Computed values

Within DFT (PBE), a (110)-oriented A15 triniobium aluminide surface is found to have a surface energy of 2.15 J/m2.

a (01$\bar{1}$2)-oriented BaMgSbH surface (P3m1) was studied in r2SCAN+rVV10, where its surface energy equals 0.73 J/m2.

a (100)-oriented GeIrS surface (Pca2$_{1}$) was studied in r2SCAN+rVV10, where its surface energy equals 0.90 J/m2.

The (111) surface of Ni3CdN (Pm-3m) (no spin) was studied in r2SCAN+rVV10, where its surface energy equals 1.99 J/m2.

a (012)-oriented orthorhombic strontium tin oxide surface (Pnma) was studied in DFT (r2SCAN), where its surface energy equals 1.51 J/m2.

Within optB86b-vdW, the (110) surface of TlPb2O2Br3 (C2/m) is found to have a surface energy of 0.40 J/m2.

Within DFT (r2SCAN), a (10$\bar{1}$1)-oriented AcGaGe surface (P$\bar{6}$m2) is found to have a surface energy of 0.71 J/m2.

Within DFT (r2SCAN), a (010)-oriented β-calcium tetraborate surface is found to have a surface energy of 0.95 J/m2.

The (101) surface of Ca2LaPtGe2 (Pnma) was studied in DFT (r2SCAN), where its surface energy equals 0.58 J/m2.

a (10$\bar{1}$1)-oriented BaIr$_{3}$B$_{2}$ surface (P6/mmm) was studied in DFT (PBE), where its surface energy equals 1.17 J/m2.

Within DFT (r2SCAN), a (01$\bar{1}$2)-oriented La$_{2}$LuScO$_{6}$ surface (R3) is found to have a surface energy of 0.95 J/m2.

Within r2SCAN+rVV10, the (210) surface of CsCl-type LiPd (Pm-3m) is found to have a surface energy of 1.40 J/m2.

Within DFT (PBE), a (111)-oriented PdCu$_{5}$ surface (F$\bar{4}$3m) is found to have a surface energy of 1.19 J/m2.

Within DFT (r2SCAN), the (101) surface of Ti5CuSb2 (I4/mcm) is found to have a surface energy of 1.62 J/m2.

Within DFT (r2SCAN), a (111)-oriented AcPtP surface (P2$_{1}$3) (remark: may be polar) is found to have a surface energy of 1.10 J/m2.

a (10$\bar{1}$1)-oriented TaWB$_{6}$ surface (R3m) was studied in DFT (r2SCAN), where its surface energy equals 3.14 J/m2.

a (111)-oriented LaNiSi surface (Cmce) (spin polarisation off) was studied in r2SCAN+rVV10, where its surface energy equals 1.43 J/m2.

Within r2SCAN+rVV10, the (001) surface plane of yttrium oxide bromide (YOBr) (Pmmn) is found to have a surface energy of 0.10 J/m2.

Within r2SCAN+rVV10, a (0001)-oriented SmSI-type hafnium chloronitride surface is found to have a surface energy of 0.13 J/m2.

Within r2SCAN+rVV10, a (101)-oriented CaAlTeI$_{3}$ surface (P2$_{1}$/m) is found to have a surface energy of 0.22 J/m2.

a (110)-oriented Sr$_{2}$Pd$_{6}$Sb surface (C2/m) was studied in DFT (r2SCAN), where its surface energy equals 1.08 J/m2.

Within DFT (PBE), the (310) surface plane of molybdenum (Mo) (Im$\bar{3}$m) is found to have a surface energy of 3.13 J/m2. As measured, Mo (Im-3m) has a mean surface energy of 1.96 J/m² (solid-vapor, at the melting point).

The (111) surface of Pd3TlH (Pm-3m) was studied in DFT (r2SCAN), where its surface energy equals 0.98 J/m2.

a (112)-oriented SrPd$_{2}$As$_{2}$ surface (P4/mmm) was studied in DFT (r2SCAN), where its surface energy equals 0.74 J/m2.